According to DFT-r2SCAN, Al(i) in cubic Pt7Au [Fm-3m, #225] has a ΔV_rel(Al_i) of 23.5 Å3 and a M_tot(host cell + one Al atom) − M_tot(host cell) of 2.97 Bohr magnetons.

According to r²SCAN+rVV10, Al(i) in tetragonal Hg4BeSe5 [I-4, #82] (remark: with one Hg atom pushed out of its site) has a ΔV_rel(Al_i) of 26.9 Å3.